Calculated properties

Calculations on a freestanding sheet of In3GaSe3S (Pmc2_1) (layer number N = 1) with HSE06+D3 yield a theoretical smallest direct gap of 2.531 eV.
With DFT-HSE06, we obtain for neutral bromine on the iodine site (Br_{I}) in In2SnBr2I2 (P-1) (vs. pure elements, 35 atoms/cell) (remark: doubtful: it includes the strain energy of another functional's geometry) an E_f of -0.44 eV.
With PET-MAD-S 1.6 (machine-learned potential), we obtain for the (001) face of low-temperature orthorhombic NaCN (Pmmn) (slab thickness = 9.7 Å) a surface energy γ of 0.51 J/m^2.
With HSE03, we obtain for TaRuPt4 (F-43m) a theoretical E_gap of 0.00 eV.